Computed values

With HSE06, we obtain for Ag4Ge2TeS5 (space group #8) a ΔH_mix relative to Ag2GeS3 (Cmc21) and Ag2GeTe3 (Cmc21) of 13.08 meV atom⁻¹.